[r²SCAN] the Σ17 (410)[001] symmetric tilt grain boundary in CsCl-type RuAl (remark: a lower structure may exist): minimum Al–Al separation = 2.63 Å, minimum Al-Ru distance = 2.47 Å, minimum Ru–Ru separation = 2.66 Å
[r²SCAN] aluminum (Fm-3m), under [111] uniaxial tensile stress (remark: past the first instability in r2SCAN): min. Al-Al distance at max. stress (neighbors defined at zero strain) = 2.73 Å, maximum Al-Al distance at maximum stress among pairs that are neighbors at zero strain = 3.23 Å
[r²SCAN] the Σ3 (552)/(112)[1-10] asymmetric tilt grain boundary in CsCl-type NiAl (remark: a lower structure may exist): minimum Al–Al separation = 2.60 Å, minimum Al-Ni distance = 2.33 Å, minimum Ni–Ni separation = 2.37 Å